Computed values

formula; space group; theory; net spin moment [μB per atom]
BeAl2O4; Fd-3m; GGA-PBE; 0.00
GeIrSe3; R-3; vdW-DF3-opt2; 0.00